* MgBeP4O12 [C2221]: r2SCAN V/N 12.8 A^3/atom
* CaBiN [P4/nmm, No. 129]: a learned potential, on a structure that the potential relaxed and DFT didn't mean atomic volume of the structure optimised with a machine-learned potential and not with DFT 20.58 A^3/atom, MLIP formation energy (MLIP-relaxed structure, no DFT relaxation) -0.551 eV per atom, MLIP energy above competing phases (MLIP-relaxed structure, no DFT relaxation) 89 meV/atom
* RaGeSi5N8 [Pmn21]: HSE06 E_form -1.01 eV per atom
* GeVO4 [I4_1md, No. 109]: r2SCAN+U V/N 9.6 A^3/atom
* Sc6GeS5 [C2/m, No. 12]: r2SCAN bulk modulus K 99 GPa
* CuGeSiP3 [Cc, No. 9]: r2SCAN density 3.86 g/cm3, energy relative to the most stable decomposition products 0 meV/atom, E_coh per atom 3.97 eV per atom
* Sc5Ir4Ga [Pmma, No. 51], (001) face: r2SCAN workfunction 4.21 eV
* Tl31In(P2O7)8 [P3, No. 143]: HSE06 theoretical E_g 2.79 eV
* SrRuGe3 [I4mm], (100) surface: RPBE RPBE-calculated hydrogen adsorption energy ΔE_H* -0.22 eV
* YAgO2 [R-3m, No. 166], Sr_Y: r2SCAN, against HSE06's band edges dopant acceptor level above the VBM 0.52 eV, min(E_T − E_V, E_C − E_T) for the deepest defect level 0.52 eV
* TiWC2 [P6_3/mmc, No. 194], (10-12) face: r2SCAN surface energy 3.02 J/m2
* NaAcCrTcO6 [Cm, No. 8], double counting: following, kelvin: 600: r2SCAN+DMFT at 600 K, paramagnetic DMFT bandgap E_g in the PM phase 0.0 eV, largest PM-state long-lived site magnetic moment along one axis calculated with DMFT 2.66 μ_B, maximum root-mean-square z component of the instantaneous local moment in DMFT 2.88 μ_B